First-principles data

Q: What does PBEsol (partly with r2SCAN force constants) + T-matrix and Boltzmann transport give for C on N's site in wurtzite AlN [P63mc] (charge -1, no free-carrier scattering, 1e20 defects/cm³) (remark: the same calculation in r2SCAN missed its lab check on dopants that give free carriers; the defect's scattering is probably a little low; the change in the bonds probably reaches beyond the atoms calculated)?
A: The lattice thermal conductivity perpendicular to the c axis at room temperature is 280 W/m-K and the lattice thermal conductivity along the c axis at room temperature is 252 W/m-K.

Task: estimate the r2SCAN + T-matrix and Boltzmann transport result for Bi on C's site in 3C-SiC [F-43m] (charge +1, no free-carrier scattering, 1e20 defects/cm³) (remark: this method missed its lab check on dopants that give free carriers).
Answer: κL (300 K, defect mass perturbation only) 162 W/m-K

Q: What does PBEsol (partly with r2SCAN force constants) + T-matrix and Boltzmann transport give for Mg substituting for In in ZnInGaO4 [R3m, No. 160] (ordered cell, q = +1, no phonon-electron scattering, n_def = 1e20 cm⁻³, isotropic average) (remark: the same calculation in r2SCAN missed its lab check on dopants that give free carriers; the defect's scattering is probably a little low; the real, disordered material conducts heat much less well)?
A: The lattice thermal conductivity at room temperature with defect scattering from force-constant changes only is 17.6 W/m-K.

Q: What does HSE06 (partly with r2SCAN force constants) + T-matrix and Boltzmann transport give for Mo at a substitutional site in cubic diamond (C) (charge state -1, 1 unpaired electron, free-carrier scattering neglected, defect concentration 1 × 10²⁰ cm⁻³) (remark: the same calculation in r2SCAN missed its lab check on dopants that give free carriers; leaves out scattering by the defect's spin or reorientation; rough, as its electronic state depends on the k-points; the force constants are rough)?
A: The lattice thermal conductivity at room temperature with a boundary scattering length of 20 nm is 62.1 W/m-K, the lattice thermal conductivity at room temperature with a boundary scattering length of 100 nm is 164 W/m-K and the lattice thermal conductivity at room temperature with a boundary scattering length of 1000 nm is 301 W/m-K.

Task: estimate the PBEsol (partly with r2SCAN force constants) + T-matrix and Boltzmann transport result for Ge substituting for Al in α-Al2O3 [R-3c, No. 167] (defect charge -3, Ge in a relaxed off-site position, scattering by free carriers excluded, 1e20 defects per cm³, mean over crystal directions) (remark: the same calculation in r2SCAN missed its lab check on dopants that give free carriers; the defect's scattering is probably a little low; may not be converged in the phonon mesh).
Answer: lattice thermal conductivity at room temperature with a boundary scattering length of 20 nm 8.78 W/m-K, lattice thermal conductivity at room temperature with a boundary scattering length of 100 nm 12.5 W/m-K and lattice thermal conductivity at room temperature with a boundary scattering length of 1000 nm 17.1 W/m-K